According to r2SCAN+rVV10, the band of the bend of OH bonded to Hf and Si (one mode per cell) at the reacting site after the step O-HfBr3* + H2S → O-HfBr2(SH)* + HBr (earlier: HfBr4 binds at O-H and loses Br as HBr) on hydroxylated (101) face of α-cristobalite SiO$_{2}$ with 4.9 OH nm⁻² present as single silanols (1.6 nm² cell) (remark: not checked against measurements; the product may have lower forms) has an absolute IR intensity A per cell (E-field perpendicular to the surface) of 140 km/mol.